Q: What does DFT (PBEsol) give for a 2-atom Rh cluster on TiN(111), with a full layer of F in the places of the next N (lowest form found, including any reaction with the surface) (remark: the same calculation in r2SCAN+rVV10 missed its lab check; it reacts with the surface, and a lower structure may well be missing; an idealized termination)?
A: The energy per atom to break the cluster up completely into isolated adatoms on the surface is 1.10 eV, the formation energy per atom relative to the bulk metal is 2.54 eV and the mean adsorption energy per atom relative to free atoms (positive = exothermic) is 4.14 eV.